Computed values

PBE predicts that CoAg (P-6m2) has a density of states within about 0.2 eV of the Fermi energy of 1.008 states/eV per atom, an average v_F of 3.308 10⁵ m/s, a spin polarisation of the electronic states near the Fermi level of -70.30 % and a maximum local spin moment of 1.803 μB.

PBE predicts that Ca2TiSnO6 (No. 25) (remark: without LO-TO splitting) has a maximum zone-center phonon frequency (no LO-TO splitting) of 755 cm^-1.